{"compound": "Ga6 S3 Se2 Te1", "space_group": "P3m1", "system": "+1.5% uniaxial strain along [1-100], other dimensions held", "method": "HSE06+D3", "mean distance to the closest neighbouring atom [Å]": 2.423, "smallest first-neighbour distance of tellurium [Å]": 2.580, "distance from Te to its farthest first-shell neighbor [Å]": 2.584}
{"compound": "As2 Nb1 Pb2 Ti1", "space_group": "P4mm", "method": "r²SCAN", "density of electronic states g(E) within roughly 0.2 eV on either side of the Fermi level [states/eV per atom]": 0.395}
{"compound": "Cd1 Cu4 Hg1 I8", "space_group": "Amm2", "method": "DFT-LDA", "remark": "doubtful: it includes the strain energy of another functional's geometry", "E_f [eV atom⁻¹]": -0.51}
{"compound": "Li1 O4 Tc1", "space_group": "Cmcm", "method": "r2SCANh", "calculated lowest direct bandgap [eV]": 4.500, "50th-percentile optical transition energy [eV]": 7.917}
{"compound": "Hg3MgTe4", "space_group": "R3m", "method": "GAM", "Voigt–Reuss–Hill shear modulus [GPa]": 11.71, "E_VRH [GPa]": 30.72, "C11 [GPa]": 46.36, "C12 [GPa]": 19.75, "C13 [GPa]": 15.89, "C33 [GPa]": 48.53}
{"compound": "Ag2 Cu1 Fe1 O8 P2", "space_group": "P-4", "method": "HSE", "remark": "doubtful: it relaxed to a cell whose proportions differ from the given one's by over 8%", "calculated band gap [eV]": 1.50}
{"compound": "Ca1 Co1 F5", "space_group": "C2/m", "method": "r²SCAN", "total magnetic moment per atom [μB/atom]": 0.00}
{"compound": "Ag3 Rh1 Sr4", "space_group": "R-3m", "method": "WC", "density of electronic states g(E) within roughly 0.2 eV on either side of the Fermi level [states/eV per atom]": 0.536}
{"compound": "Cr1 V4", "space_group": "R-3m", "system": "-1% uniaxial strain along [0001]", "method": "MACE-MPA-0 (machine-learned potential)", "elastic strain energy [meV per atom]": 0.471, "uniaxial stress σ (positive in tension) [GPa]": -1.185}
{"compound": "HfNb2Si3Ge3", "space_group": "C2", "method": "r2SCAN+SOC", "density of electronic states g(E) within roughly 0.2 eV on either side of the Fermi level [states/eV per atom]": 0.221}
{"compound": "Cu1 Ni2 Ru3", "space_group": "P4mm", "method": "r²SCAN", "atomic volume [Å³/atom]": 12.4}
{"compound": "Fe3Al", "space_group": "Fm-3m", "system": "-2% biaxial strain in the (111) plane", "experiment": "unstrained Fe3Al (Fm-3m): ordered moment = 1.46 μB (for Fe, Fe II site, average)", "method": "DFT-LDA", "density of electronic states g(E) within roughly 0.2 eV on either side of the Fermi level [states/eV per atom]": 1.195, "mean Fermi velocity ⟨v_F⟩ [10⁵ m/s]": 1.546, "spin polarisation of the electronic states near the Fermi level [%]": 53.16, "highest spin moment of any atom [μB]": 2.093}
{"compound": "Co1 Ir1 Zn2", "space_group": "P4/mmm", "method": "r²SCAN", "atomic volume [Å³/atom]": 13.0}
{"compound": "Ag2 Li1 P2 Yb1", "space_group": "P-3m1", "method": "PET-OMat-S (machine-learned potential)", "Voigt–Reuss–Hill shear modulus [GPa]": 30.91, "E_VRH [GPa]": 82.04, "C11 [GPa]": 165.0, "C12 [GPa]": 66.02, "C13 [GPa]": 40.60, "C33 [GPa]": 109.9}
{"compound": "Cd1 Hg2 Te3", "space_group": "I4/mmm", "system": "on the lattice of Hg2ZnTe3", "method": "HSE", "density of electronic states g(E) within roughly 0.2 eV on either side of the Fermi level [states/eV per atom]": 0.372}
{"compound": "C7H5N", "space_group": "Pc", "method": "HISS+SOC", "calculated lowest direct bandgap [eV]": 4.952, "directionally averaged hole effective mass (harmonic mean) [m_e]": 4.517}